Calculated properties

NbBr4 (niobium tetrabromide) (C2/m), (001) facet, terminated by 2 Br, with Br beneath, from the bulk band edges
functional: HSE06 hybrid DFT
electron affinity χ: 5.15 eV

RbSm3F10 (Fm-3m), (111) surface, ending in 3 F over 3 F and RbSm3, from the bulk band edges
functional: HSE06 hybrid DFT
remark: 4f levels left out
ionization potential (IP): 9.81 eV

β-gallium oxide, B diffusing interstitially, triply positive
functional: RPA+ on HSE06's orbitals
remark: this method missed its lab check
diffusion barrier along [0 1 0]: 1.19 eV

strontium lutetium copper selenide (SrLuCuSe3) (Cmcm), (011) facet, Cu-terminated, with Se beneath, from the bulk band edges
functional: r2SCAN meta-GGA
electron affinity χ: 3.97 eV

rubidium gadolinium copper sulfide (Rb2Gd4Cu4S9) (C2/m), (20-1) facet, S-terminated, with S and Cu beneath
functional: r2SCAN meta-GGA
surface energy σ: 0.62 J m⁻²

(001)-oriented intermetallic Sr2NiPt3Al4 surface (P-4m2), terminated by half a layer of Sr, with Al beneath
functional: r2SCAN meta-GGA
work function φ: 2.09 eV

holmium chromium boride (HoCrB4) (Pbam), (211) facet, HoCrB4-terminated, with HoCrB4 beneath
functional: r2SCAN meta-GGA
outward relaxation of surface Ho atoms relative to the slab center: 0.07 Å
outward relaxation of surface Cr atoms relative to the slab center: -0.06 Å

orthorhombic CaGe2O5, Co_Ge, at (0, 0, 0.25), Wyckoff 4e, for the growth condition that minimizes the defect's E_f
functional: r²SCAN with HSE06 band edges
midgap formation energy: 0.68 eV

Y3HfAs4 (Cmmm), (110) surface, ending in half a plane of Y over 2 As
functional: r2SCAN meta-GGA
surface energy σ: 1.75 J m⁻²

(10-1)-oriented AuCuSeS3 surface (P21/m), Se-terminated, with 2 S beneath
functional: r2SCAN meta-GGA
surface energy σ: 0.19 J m⁻²

(230)-oriented orthorhombic copper zinc silicon sulfide surface, terminated by half a layer of Cu2ZnSiS4, with Cu2ZnSiS4 beneath, from the bulk band edges
functional: r2SCAN meta-GGA
electron affinity χ: 3.38 eV

(10-14)-oriented SrCoSe2O8 surface (R-3), O-terminated, with O and O beneath, from the bulk band edges
functional: HSE06 hybrid DFT
electron affinity χ: 3.76 eV

strontium bismuth vanadium oxide (Sr2BiV3O11) (P-1), Si_V, 2i site at (0.37, 0.58, 0.24)
functional: r²SCAN with HSE06 band edges
remark: further charges may be stable
charge-state transition level (−1/0) referenced to the VBM: 1.26 eV
charge-state transition level (−1/0) under the CBM: 2.79 eV

gallium aluminum nitride (GaAl2N3) (Cc), V_Al, Wyckoff position 4a (0, 0.25, 0.5)
functional: r²SCAN with HSE06 band edges
number of singly occupied orbitals in the -2 charge state: 1
number of singly occupied orbitals in the -3 charge state: 0.00

titanium sulfide (Ti8S3) (C2/m), (20-1) facet, S-terminated, with Ti (out of TiS) and S beneath and, on the other side, terminated by S (out of TiS), with TiS beneath
functional: r2SCAN meta-GGA
average surface energy: 1.54 J m⁻²
directionally averaged mean tensile surface stress f: 1.2 N/m

InGaAs2 (I-42d), interstitial As
functional: HSE06 hybrid DFT
charge-state transition level (0/+1) referenced to the VBM: 0.86 eV
charge-state transition level (0/+1) under the CBM: 0.00 eV